Simulation summary

compound, system, method, V–O(leaving group) Wiberg bond index, IAO atomic charge at the V centre [e], charge of the departing O atom in the intrinsic atomic orbital basis [e]
TS3 structure on the V–O cleavage pathway of VO(OH)2-OVO(OH)2 (a molecular model of V2O5) reacting with HF in water, "3 further explicit waters, etchant at 1 mol/L, a path on which the metal first binds the new group; at this point: V-O breaks", ωB97M-V/SMD//B3LYP-D4, 0.10, 1.47, -0.74